Simulation summary

At the rev-vdW-DF2//r2SCAN+rVV10 level, the reaction HCl(g) → Cl(surface) + 1/2 H2(g) on gold (100) surface, bare before adsorption, with 8.9 × 10¹⁴ Cl atoms/cm² adsorbed (1.34 nm² cell) (remark: r2SCAN+rVV10 missed its lab check; a rebuilt layer, which a real surface needn't reach) shows a mean ΔE_rxn from zero up to this coverage of -0.10 eV.

At the RPBE//r2SCAN+rVV10 level, the reaction H2O(g) → O(surface) + H2(g) on niobium (110) surface, bare before adsorption, with 3.3 × 10¹⁴ O atoms/cm² adsorbed (0.92 nm² cell) (remark: r2SCAN+rVV10 missed its lab check) shows a mean ΔE_rxn from zero up to this coverage of -2.16 eV.

According to HSE06//r2SCAN+rVV10, the reaction H(surface) + 1/2 Br2(g) → Br(surface) + 1/2 H2(g) on (2×1)-reconstructed Ge(100) with one H on every dimer atom after H→Br exchange of 0.8 per nm² (1.28 nm² cell) (remark: r2SCAN+rVV10 missed its lab check on metals) has a mean ΔE_rxn from zero up to this coverage of -1.25 eV.

According to HSE06//r2SCAN+rVV10, the reaction 1/2 F2(g) → F(surface) on initially bare Si(111), with adatoms and rest atoms (2×2), after adsorbing 10.4 F per nm² (1.53 nm² cell) (remark: r2SCAN+rVV10 missed its lab check on metals; a rebuilt layer, which a real surface needn't reach) has a mean ΔE_rxn from zero up to this coverage of -4.61 eV and an incremental reaction energy, averaged from 7.8 per nm² up to this coverage of -4.47 eV.

According to HSE06//r2SCAN+rVV10, the reaction H2O(g) → O(surface) + H2(g) on O/Si0.5Ge0.5(100)-p(2×2) (buckled dimers) at 19.6 O nm⁻², from the clean surface (1.23 nm² cell) (remark: r2SCAN+rVV10 missed its lab check on metals; a rebuilt layer, which a real surface needn't reach; one random arrangement of the alloy) has a mean ΔE_rxn from zero up to this coverage of -1.28 eV.

According to rev-vdW-DF2//r2SCAN+rVV10, the reaction HF(g) → HF(surface, split or whole) on GaN(10-10) whose top Ga and N atoms carry one NH2 and one H respectively, after adsorbing 4.1 HF per nm² (0.99 nm² cell) (remark: not checked against measurements) has a mean ΔE_rxn from zero up to this coverage of -1.26 eV and an incremental reaction energy, averaged from 2.0 per nm² up to this coverage of -1.17 eV.

At the rev-vdW-DF2//r2SCAN+rVV10 level, the reaction H2O(g) → O(surface) + H2(g) on iridium (111) surface, bare before adsorption, with 23.6 × 10¹⁴ O atoms/cm² adsorbed (0.76 nm² cell) (remark: r2SCAN+rVV10 missed its lab check; a rebuilt layer, which a real surface needn't reach; r2SCAN+rVV10's magnetism here may be an artefact) shows a mean ΔE_rxn from zero up to this coverage of 1.30 eV.

At the r2SCAN+rVV10 level, the reaction H2O(g) → O(surface) + H2(g) on rhodium (111) surface, bare before adsorption, with 5.4 × 10¹⁴ O atoms/cm² adsorbed (0.75 nm² cell) (remark: this method missed its lab check; r2SCAN+rVV10's magnetism here may be an artefact) shows a mean ΔE_rxn from zero up to this coverage of 0.32 eV.

At the r2SCAN+rVV10 level, the reaction O(surface) + 2 HF(g) → 2 F(surface) + H2O(g) on initially bare tetragonal SrTiO3(001), SrO-ended, after replacing 2.5 O per nm² by 2 F each (1.21 nm² cell) (remark: not checked against measurements) shows a mean ΔE_rxn from zero up to this coverage of -2.64 eV and an incremental reaction energy, averaged from 0.8 per nm² up to this coverage of -2.59 eV.

According to RPBE//r2SCAN+rVV10, the reaction N(g) → N(surface) on initially bare W(110), after adsorbing 7.1 N per nm² (0.85 nm² cell) (remark: r2SCAN+rVV10 missed its lab check) has a mean ΔE_rxn from zero up to this coverage of -6.45 eV.

At the r2SCAN+rVV10 level, the reaction O(g) → O(surface) on palladium (111) surface, bare before adsorption, with 1.3 × 10¹⁴ O atoms/cm² adsorbed (0.79 nm² cell) (remark: this method missed its lab check; its electronic state is in doubt; r2SCAN+rVV10's magnetism here may be an artefact) shows a mean ΔE_rxn from zero up to this coverage of -4.18 eV.

According to HSE06//r2SCAN+rVV10, the reaction O(g) → O(surface) on diamond(100)-(2×1), with one H on each dimer atom, after adsorbing 15.8 O per nm² (1.01 nm² cell) (remark: r2SCAN+rVV10 missed its lab check on metals) has a mean ΔE_rxn from zero up to this coverage of -4.30 eV.